First-principles data

Task: estimate the r2SCAN result for a Ta-on-Th substitution in Fe₁₇Th₂H₃ (space group R3̄m) (on 1 of 4 sublattice sites) (remark: doubtful: it includes the strain energy of another functional's geometry).
Answer: substitution energy E_sub 4.42 eV

Q: What does r2SCAN give for a Hg-on-Ga substitution in Ga₄InSb₅ (space group I4̄) (on 1 of 12 sublattice sites)?
A: The lattice parameter along the a axis is 9.884 angstrom, the c-axis lattice parameter is 6.203 angstrom, the mean dopant-site bond length (CN = 4) is 2.771 angstrom and the ΔV/V (per-atom volumes) is 0.999 %.

Q: What does MACE-MPA-0 (machine-learned potential) give for neutral antisite Ag on the Ir sublattice in ZnAgIrLa₂ (space group P1̄) (30-atom supercell, elemental reference states)?
A: The E_form is 1.21 eV.

Q: What does HSE06 give for a neutral Sc vacancy (site 3 of 3) in LaSc3Zn4 (space group P4/mmm) (32-atom cell, from the pure elements) (remark: doubtful: it includes the strain energy of another functional's geometry)?
A: The E_form is 2.25 eV.

Task: estimate the r²SCAN+D3(BJ) result for a Ti-on-Y substitution in TaYN₂ (space group Pnma) (on 1 of 8 sublattice sites).
Answer: substitution energy E_sub 1.76 eV

Task: estimate the optPBE-vdW result for a Pt₈W(001) slab (space group I4/mmm) (7.8 Å thick layer).
Answer: electron work function 5.65 eV

Task: estimate the HSE06 result for a Hf-on-Zr substitution in RuV₃Zr₂ (space group P6₃/mmc) (on 1 of 12 sublattice sites).
Answer: average DOS within approximately ±0.4 eV of the Fermi level 0.666 states/eV per atom

Task: estimate the r2SCAN result for a neutral missing Pd atom (site 2 of 3) in In₆Pd₅ (space group C2/m) (33 atoms per supercell).
Answer: average outward displacement of the defect's nearest neighbors -0.045 angstrom and largest displacement of a host atom 0.088 angstrom

Task: estimate the PBEsol result for a Co-on-Ta substitution in wolframite indium tantalate (space group P2/c) (on 1 of 4 sublattice sites).
Answer: substitution energy E_sub 9.01 eV

Q: What does PBEsol give for a TiNb₂HfO₈(010) slab (space group Imm2) (10.1 Å thick layer) (remark: doubtful: a label or description may not fit the structure that was computed)?
A: The electron work function is 4.34 eV.

Q: What does HSE06 give for an Au-on-Ag substitution in Ag₂MgBa₃ (space group P4/mmm) (on 1 of 8 sublattice sites)?
A: The substitution energy E_sub is -0.87 eV.

Q: What does r2SCAN give for a neutral missing Ba atom in ScBa₂P₂ (space group C2/c) (30 atoms per supercell)?
A: The average DOS within approximately ±0.4 eV of the Fermi level is 0.569 states/eV per atom.

Q: What does HSE06 give for an Au-on-Si substitution in Co₂Si (dicobalt silicide) (space group Pnma) (on 1 of 8 sublattice sites) (remark: doubtful: it includes the strain energy of another functional's geometry)?
A: The substitution energy E_sub is 1.64 eV.

Task: estimate the LDA result for the (110) surface of InGaAsSb (space group P4mm) (16.1 Å film).
Answer: electron work function 4.51 eV

Q: What does r2SCAN give for Co₄MnY (space group F4̄3m)?
A: The average DOS within approximately ±0.4 eV of the Fermi level is 0.843 states/eV per atom, the spin polarization near the Fermi level is -62.63 % and the largest on-site spin moment is 3.976 Bohr magnetons.

Q: What does PET-OMat-S (machine-learned potential) give for the (101) surface of Mg2Zr2Zn (space group I4/mmm) (9.3 Å film)?
A: The γ_surf is 1.36 J m⁻².

Task: estimate the PET-OMAD-S+D3(BJ) (machine-learned potential) result for a neutral S-on-Se antisite (site 2 of 6) in Sn3GeS2Se6 (space group P3m1) (36-atom cell, from the pure elements) (remark: doubtful: it relaxed to a cell whose proportions differ from the given one's by over 8%).
Answer: E_form -0.38 eV

Task: estimate the BEEF-vdW result for Ge substituting for C in MgLa2MnC (space group P4/mmm) (1 in 6) (remark: doubtful: it includes the strain energy of another functional's geometry).
Answer: substitution energy E_sub 0.55 eV

Task: estimate the PBEsol result for a Sb-on-Se substitution in Cd₇S₅Se₂ (space group I4̄m2) (on 1 of 4 sublattice sites) (remark: doubtful).
Answer: substitution energy E_sub 2.12 eV

Q: What does r2SCAN give for an alpha-strontium uranate(112̄0) slab (5.8 Å thick layer)?
A: The CBM depth below vacuum is 2.91 eV.

Task: estimate the r²SCAN+SOC result for an InPtZr(110) slab (space group F4̄3m) (4.5 Å thick layer).
Answer: average DOS within approximately ±0.2 eV of the Fermi level 1.140 states/eV per atom

Task: estimate the sX-LDA result for an isolated sheet of CoAsO₄ (space group C2/m) (number of layers: 4).
Answer: calculated min. direct gap 5.222 eV

Task: estimate the r²SCAN+rVV10 result for a neutral missing S atom (next to 3 Mn) in SnMn₂S₆ (space group C2/m) (27 atoms per supercell).
Answer: calculated widest gap in the density of states around EF 0.314 eV and calculated occupied-unoccupied gap 0.000 eV

Task: estimate the PET-OMat-S (machine-learned potential) result for a Bi₂CoTi₄(101) slab (space group I4/mcm) (8.7 Å thick layer).
Answer: γ_surf 1.43 J m⁻²

Q: What does r²SCAN+D3(BJ)-ATM give for neutral antisite Cu on the Si sublattice in Cu₂LuSi₂ (space group I4/mmm) (25 atoms per supercell)?
A: The average DOS within approximately ±0.4 eV of the Fermi level is 0.267 states/eV per atom.

Q: What does LDA give for a Ga-on-Zn substitution in Al₃Zn (space group C2/m) (on 1 of 9 sublattice sites) (remark: doubtful: it includes the strain energy of another functional's geometry)?
A: The substitution energy E_sub is 0.02 eV.

Task: estimate the r2SCAN result for a neutral missing Al atom in Al₄Pd₄Ca₃ (space group I4̄2m) (33 atoms per supercell).
Answer: average outward displacement of the defect's nearest neighbors -0.304 angstrom and largest displacement of a host atom 0.694 angstrom

Task: estimate the r²SCAN+D3(BJ) result for demicheleite-(Br) (BiSBr) (space group Pnma).
Answer: calculated widest gap in the density of states around EF 2.301 eV and calculated occupied-unoccupied gap 2.301 eV
When it is measured, the band gap is 1.88 eV (SbSI type).

Q: What does PBEsol give for In₄Pt₃ (space group R3̄m)?
A: The average DOS within approximately ±0.4 eV of the Fermi level is 0.413 states/eV per atom.

Task: estimate the PBEsol+DMFT result for a FeNb₂(100) slab (space group I4/mcm) (6.0 Å thick layer).
Answer: largest persistent d-electron local moment in the paramagnet 1.343 Bohr magnetons, largest instantaneous d-shell magnetic moment 2.212 Bohr magnetons and quasiparticle mass enhancement factor m*/mb 2.147

Q: What does r2SCAN give for a neutral missing Sr atom in Ga₆RhSr (space group P4/mmm) (32-atom supercell, elemental reference states)?
A: The E_form is 3.27 eV.

Q: What does r2SCAN give for a Zn-on-Si substitution in Cu₅Si (pentacopper silicide) (space group Cm) (on 1 of 6 sublattice sites)?
A: The substitution energy E_sub is -0.25 eV.